First-principles data

[r²SCAN+rVV10] HfWMoC2N2H2 in P3m1, No. 156: density = 9.96 g/cm³, energy above competing phases = 172 meV/atom, cohesive energy = 6.22 eV/atom, states at Fermi level = 0.01 per eV per atom
[r²SCAN+rVV10] Bi2Ba4Te in I-42d, No. 122: density = 6.20 g/cm³, energy above competing phases = -44 meV/atom, cohesive energy = 3.85 eV/atom
[r²SCAN+U+rVV10] copper(II) chromate in P-1, No. 2: density = 4.24 g/cm³, energy above competing phases = -18 meV/atom
[r²SCAN+rVV10] magnesium telluromolybdate in P21212, No. 18: density = 4.91 g/cm³, energy above competing phases = 11 meV/atom, cohesive energy = 5.10 eV/atom
[DFT (r2SCAN)] Nb14Sr5O28 in P-6, No. 174: density = 5.43 g/cm³, energy above competing phases = 121 meV/atom, cohesive energy = 6.56 eV/atom, states at Fermi level = 0.15 per eV per atom
[DFT (r2SCAN)] WHf7C8 in Fm-3m, No. 225: density = 13.09 g/cm³, energy above competing phases = 24 meV/atom, cohesive energy = 8.04 eV/atom, states at Fermi level = 0.20 per eV per atom
[DFT (r2SCAN)] SnTiF6 in Fm-3m, No. 225: density = 3.01 g/cm³, energy above competing phases = 49 meV/atom, cohesive energy = 4.81 eV/atom
[DFT-PBEsol] Hf3B5Bi in P-6m2, No. 187: density = 11.62 g/cm³, energy above competing phases = 27 meV/atom, states at Fermi level = 0.15 per eV per atom
[DFT (r2SCAN)] Hf3La2O9 in C2/c, No. 15: density = 7.86 g/cm³, energy above competing phases = 45 meV/atom, cohesive energy = 7.54 eV/atom
[r²SCAN+U] Fe2LaSrBaO6F in P4/nmm, No. 129: density = 5.90 g/cm³, energy above competing phases = 16 meV/atom
[DFT (r2SCAN)] CdCa4O5 in I4/m, No. 87: density = 4.31 g/cm³, energy above competing phases = 0 meV/atom, cohesive energy = 5.20 eV/atom
[DFT (r2SCAN)] GaBe2Ge2N5 in Cmc21, No. 36: density = 5.22 g/cm³, energy above competing phases = 34 meV/atom, cohesive energy = 4.92 eV/atom
[DFT (r2SCAN)] Cu2SrO2 in I41/amd, No. 141: density = 5.61 g/cm³, energy above competing phases = 29 meV/atom, cohesive energy = 4.58 eV/atom; vs lab value: density 5.51 g/cm³ (single crystal, direct density measurement)
[r²SCANh] Sn6BeHg5Cu12Se18S6 in P1, No. 1: density = 6.11 g/cm³, energy above competing phases = 19 meV/atom
[r²SCAN+rVV10] ordered AlSb0.2As0.8 in I-4, No. 82: density = 3.87 g/cm³, energy above competing phases = 14 meV/atom, cohesive energy = 3.90 eV/atom
[DFT (r2SCAN)] Al3MnZrSc in R3m, No. 160: density = 4.27 g/cm³, energy above competing phases = 13 meV/atom, cohesive energy = 4.46 eV/atom, states at Fermi level = 0.41 per eV per atom
[DFT (r2SCAN)] SrPdSe in I4/mmm: density = 5.19 g/cm³, energy above competing phases = 431 meV/atom, cohesive energy = 3.96 eV/atom
[DFT (r2SCAN)] manganese pyroarsenate in C2, No. 5: density = 4.45 g/cm³, energy above competing phases = 30 meV/atom, cohesive energy = 4.56 eV/atom
[r²SCAN+rVV10] AlZnRbF6 in Imma, No. 74: density = 3.91 g/cm³, energy above competing phases = 13 meV/atom, cohesive energy = 4.61 eV/atom
[r²SCAN+rVV10] ZrCl4 in P2/c: density = 2.85 g/cm³, energy above competing phases = -430 meV/atom, cohesive energy = 4.41 eV/atom; vs lab value: density 2.8 g/cm³ (monoclinic), cohesive energy 4.28 eV per atom (heats of formation)
[r²SCAN+rVV10] AlSiCN in P3m1, No. 156: density = 3.25 g/cm³, energy above competing phases = 34 meV/atom, cohesive energy = 6.23 eV/atom
[DFT (r2SCAN)] Ca4Mg3Ag2Cd3As8 in P3m1: density = 4.93 g/cm³, energy above competing phases = 47 meV/atom, cohesive energy = 3.06 eV/atom, states at Fermi level = 0.30 per eV per atom
[DFT (r2SCAN)] Fe5Co4Ge in Cmmm: density = 8.44 g/cm³, energy above competing phases = 11 meV/atom, cohesive energy = 4.79 eV/atom, states at Fermi level = 0.29 per eV per atom
[DFT (r2SCAN)] Na2HfMoO6 in P-31c: density = 5.24 g/cm³, energy above competing phases = 160 meV/atom, cohesive energy = 5.67 eV/atom